the PdAsS (001) surface [P213, no. 198] (film 8.9 angstroms in thickness) was studied in DFT-PBEsol, where its mean density of states in a window of roughly ±0.2 eV centred on E_F equals 0.411 states/eV per atom.
Within DFT-r2SCAN, the GaZn2Rh (0001) surface [P63/mmc, no. 194] (film 7.9 angstroms in thickness) (remark: doubtful) is found to have a mean density of states in a window of roughly ±0.2 eV centred on E_F of 0.425 states/eV per atom.
The (311) surface of BaSr [Fd-3m] (11.5 Å film) was studied in DFT-r2SCAN, where its mean density of states in a window of roughly ±0.2 eV centred on E_F equals 1.547 states/eV per atom.
A (101) film of W2Mo (about 12 Å thick ({310} on the underlying cubic axes), with Cr for the outermost W) was studied in optB86b-vdW, where its mean density of states in a window of roughly ±0.2 eV centred on E_F equals 0.840 states/eV per atom, its DOS spin polarization near E_F equals 17.93 % and its max. atomic spin moment m_s equals 1.730 Bohr magnetons.
Within DFT-PBEsol, the Rh3La2Ge (10-10) surface [P63/mmc, no. 194] (film 14.6 angstroms in thickness) is found to have a mean density of states in a window of roughly ±0.2 eV centred on E_F of 0.677 states/eV per atom.
A 2D sheet of RuI3 [R-3, no. 148] (1L) was studied in optB88-vdW, where its mean density of states in a window of roughly ±0.2 eV centred on E_F equals 1.615 states/eV per atom.
Rb2NaHgF6 [I4/m] was studied in DFT-r2SCAN, where its mean density of states in a window of roughly ±0.2 eV centred on E_F equals 0.788 states/eV per atom.
Within DFT-PBEsol, the (110) surface of Zr5RhZn4 [P4/mmm] (4.7 Å film) is found to have a mean density of states in a window of roughly ±0.2 eV centred on E_F of 1.246 states/eV per atom.
Within DFT-HSE06, the CuLa3 (100) surface [Imm2, no. 44] (film 3.6 angstroms in thickness) is found to have a mean density of states in a window of roughly ±0.2 eV centred on E_F of 0.865 states/eV per atom.
Within HISS, the PtCa2P (010) surface [Amm2, no. 38] (film 8.6 angstroms in thickness) is found to have a mean density of states in a window of roughly ±0.2 eV centred on E_F of 0.409 states/eV per atom.
Within DFT-PBEsol, the CuAg3 (100) surface [P4/nmm, no. 129] (film 5.7 angstroms in thickness) is found to have a mean density of states in a window of roughly ±0.2 eV centred on E_F of 0.305 states/eV per atom.
Within r²SCAN+SOC, PdSr3P4 [Immm, no. 71] is found to have a mean density of states in a window of roughly ±0.2 eV centred on E_F of 0.212 states/eV per atom.
Within DFT-r2SCAN, WNb2TaC4 [R3m, no. 160] is found to have a mean density of states in a window of roughly ±0.2 eV centred on E_F of 0.336 states/eV per atom.
A (110)-oriented slab of RuV (≈8-Å-thick layer) was studied in DFT-r2SCAN, where its mean density of states in a window of roughly ±0.2 eV centred on E_F equals 0.981 states/eV per atom.
The (100) surface of Ba3Al2Sn2 [Immm] (6.9 Å film) was studied in DFT-HSE06, where its mean density of states in a window of roughly ±0.2 eV centred on E_F equals 0.634 states/eV per atom.
The (101) surface of UCuSb2 [P4/nmm] (7.8 Å film) was studied in DFT-r2SCAN, where its mean density of states in a window of roughly ±0.2 eV centred on E_F equals 0.450 states/eV per atom, its DOS spin polarization near E_F equals 57.88 % and its max. atomic spin moment m_s equals 2.678 Bohr magnetons.
The (10-10) surface of C14 Mg2Lu [P63/mmc] (5.1 Å film) was studied in DFT-PBEsol, where its mean density of states in a window of roughly ±0.2 eV centred on E_F equals 1.182 states/eV per atom.
Within HISS, the (001) surface of MoRh2 [Pnma] (4.1 Å film) is found to have a mean density of states in a window of roughly ±0.2 eV centred on E_F of 0.625 states/eV per atom.
Within DFT-r2SCAN, the Ca4Sb2N (100) surface [I4/mmm, no. 139] (film 9.5 angstroms in thickness) is found to have a mean density of states in a window of roughly ±0.2 eV centred on E_F of 0.948 states/eV per atom.
Within DFT-PBEsol, the AlIrTcTa (110) surface [F-43m, no. 216] (film 13.1 angstroms in thickness) is found to have a mean density of states in a window of roughly ±0.2 eV centred on E_F of 0.423 states/eV per atom.
the AlTaB (100) surface [Cmcm, no. 63] (film 9.9 angstroms in thickness) was studied in r²SCAN+SOC, where its mean density of states in a window of roughly ±0.2 eV centred on E_F equals 0.535 states/eV per atom.
Within r²SCAN+D3(BJ)-ATM, In3NSb2 [I-4m2] is found to have a mean density of states in a window of roughly ±0.2 eV centred on E_F of 0.201 states/eV per atom.
A (0001)-oriented slab of LaMg3 (thickness ≈ 8 Å, Sc substituted for the outermost La) was studied in DFT-PBEsol (remark: doubtful), where its mean density of states in a window of roughly ±0.2 eV centred on E_F equals 1.086 states/eV per atom.
Within optB88-vdW, the Zn2ScBa (110) surface [P4/mmm, no. 123] (film 10.0 angstroms in thickness) is found to have a mean density of states in a window of roughly ±0.2 eV centred on E_F of 0.861 states/eV per atom.
Hf2N [Pnnm, no. 58] was studied in DFT-PBEsol, where its mean density of states in a window of roughly ±0.2 eV centred on E_F equals 0.431 states/eV per atom.
The (100) surface of YRu2GeSi [I4mm] (6.2 Å film) was studied in DFT-HSE06, where its mean density of states in a window of roughly ±0.2 eV centred on E_F equals 0.442 states/eV per atom.
Within SOGGA, the CuZr4C2N (11-20) surface [R-3m, no. 166] (film 6.6 angstroms in thickness) is found to have a mean density of states in a window of roughly ±0.2 eV centred on E_F of 0.529 states/eV per atom.
Within DFT-r2SCAN, the Al4Co5Fe (110) surface [P4/mmm, no. 123] (film 4.0 angstroms in thickness) is found to have a mean density of states in a window of roughly ±0.2 eV centred on E_F of 0.595 states/eV per atom, a DOS spin polarization near E_F of -33.77 % and a max. atomic spin moment m_s of 3.067 Bohr magnetons.
SnGa2AuSr [Imm2, no. 44] was studied in PBEsol+D3(BJ), where its mean density of states in a window of roughly ±0.2 eV centred on E_F equals 0.320 states/eV per atom.
Within DFT-r2SCAN, a (100)-oriented slab of CuNiLaSi2 (~8 Å thick, indexed on the ordered crystal's axes, outermost Cu replaced by Ag) is found to have a mean density of states in a window of roughly ±0.2 eV centred on E_F of 0.516 states/eV per atom.
Within DFT-PBEsol, InPt4 [I4/m, no. 87] is found to have a mean density of states in a window of roughly ±0.2 eV centred on E_F of 1.034 states/eV per atom, a G_VRH of 53.17 GPa, a polycrystalline Young's modulus (Hill) of 148.2 GPa, an elastic stiffness constant C11 of 303.2 GPa, an elastic stiffness constant C12 of 198.9 GPa and an elastic stiffness constant C13 of 201.8 GPa.
Within HISS, the Bi4Pt3Te2 (10-10) surface [P31m, no. 157] (film 12.2 angstroms in thickness) is found to have a mean density of states in a window of roughly ±0.2 eV centred on E_F of 0.390 states/eV per atom.